Compound, Space group, Method, Result
SrHg₂In₂, I4/mmm, DFT-r2SCAN, total DOS at the Fermi energy calculated with SOC 0.37 per eV per atom
Nb₃Ru₄Sn, Pmma, DFT-r2SCAN, total DOS at the Fermi energy calculated with SOC 0.85 per eV per atom
TaVCo, Amm2, DFT-r2SCAN, total DOS at the Fermi energy calculated with SOC 0.88 per eV per atom; atomization energy per atom with SOC 5.77 eV/atom
Nb₂PtGa, P2₁/m, DFT-r2SCAN, total DOS at the Fermi energy calculated with SOC 0.61 per eV per atom
VIrPt₂, Ama2, DFT-r2SCAN, total DOS at the Fermi energy calculated with SOC 0.89 per eV per atom; atomization energy per atom with SOC 5.79 eV/atom
Ca₅In₂Sn, I4/mcm, DFT-r2SCAN, total DOS at the Fermi energy calculated with SOC 0.65 per eV per atom
W₂RhPt, P4/mmm, DFT-r2SCAN, total DOS at the Fermi energy calculated with SOC 0.60 per eV per atom; atomization energy per atom with SOC 6.59 eV/atom
Mo₂Pd₃Pt, Pmm2, DFT-r2SCAN, total DOS at the Fermi energy calculated with SOC 0.66 per eV per atom
NbW₅, Cmmm, DFT-r2SCAN, total DOS at the Fermi energy calculated with SOC 0.34 per eV per atom; atomization energy per atom with SOC 7.43 eV/atom
Au₆In₂Sb, P3̄m1, DFT-r2SCAN, total DOS at the Fermi energy calculated with SOC 0.38 per eV per atom
Ti₄BiSb, I4mm, DFT-r2SCAN, total DOS at the Fermi energy calculated with SOC 0.53 per eV per atom
Fe₄Ni₇Pt, P1̄, DFT-r2SCAN, total DOS at the Fermi energy calculated with SOC 0.73 per eV per atom; atomization energy per atom with SOC 4.72 eV/atom